First-principles data

SOGGA predicts that a neutral Zn vacancy (8-fold site) in Y4Zn3In [R-3m, #166] (32-atom host supercell) has a DOS within ~0.4 eV of E_F of 0.880 states/eV per atom.

rev-vdW-DF2 gives a neutral Sr vacancy (9-fold site) in Sr6AuN [C2/m] (32-atom cell) a DOS within ~0.4 eV of E_F of 0.791 states/eV per atom.

OFR2 predicts that a neutral Hf vacancy (site 2 of 3) in Sc3Hf5N8 [R-3m] (32-atom cell) has a DOS within ~0.4 eV of E_F of 0.203 states/eV per atom.

DFT-HSE06 gives TaW8Mo3 [C2/m, #12] a DOS within ~0.4 eV of E_F of 0.352 states/eV per atom.

DFT-HSE06 gives NaBa3Nb2O9 [P-3m1, #164] a DOS within ~0.4 eV of E_F of 0.507 states/eV per atom.

DFT-r2SCAN predicts that WTiSi3C5 [P3m1] (remark: doubtful: the cell's symmetry or starting geometry may have kept it from a lower structure) has a DOS within ~0.4 eV of E_F of 0.290 states/eV per atom.

DFT-r2SCAN predicts that a neutral Pd vacancy (next to 4 Ni and 8 Pd) in Pd6NiAg [P4/mmm, #123] (32-atom host supercell) has a DOS within ~0.4 eV of E_F of 1.016 states/eV per atom, a near-E_F spin polarization of -42.29 %, a total spin moment per cell of 10.86 μB and a maximum local spin moment of 1.128 μB.

DFT-HSE06 gives Ga replacing Pd (site 1 of 4) in Pd20Te7 [R-3, #148] (1 of 20 replaced) a DOS within ~0.4 eV of E_F of 0.316 states/eV per atom.

DFT-HSE06 predicts that Hg substituting for Zn (12-fold site) in BaZn6Si2 [P4/mmm] (1 in 24) (remark: doubtful) has a DOS within ~0.4 eV of E_F of 0.233 states/eV per atom.

MS1 predicts that Zr substituting for Hf in SrHfIr2Al [I-4m2] (1 in 5) has a DOS within ~0.4 eV of E_F of 0.507 states/eV per atom.

r²SCAN+SOC predicts that a neutral Pd vacancy (site 1 of 2) in Pd3Au12In [P4/mmm] (32-atom cell) has a DOS within ~0.4 eV of E_F of 0.308 states/eV per atom.

N12 predicts that Pt3Ir2Al [Cmmm] has a DOS within ~0.4 eV of E_F of 1.040 states/eV per atom.